r2SCAN meta-GGA run on MgAl3O in P4/nmm finished: V/N = 13.6 Å^3/atom
r2SCAN+rVV10 run on Fe2Te3 in C2/m finished: largest atomic magnetic moment = 3.05 μ_B, Js = 0.00 T, abs((N_↑ − N_↓)/(N_↑ + N_↓)) at EF = 0.00 %, FM stabilisation energy against the most favourable competing order = -76 meV per magnetic atom
r2SCAN meta-GGA run on Gd2CrNiSi4 in Pmmn, (103) surface finished: surface energy = 1.47 J/m2
HSE06 hybrid DFT run on SrLa2MnO6 in No. 63 finished: V/N = 14.8 Å^3/atom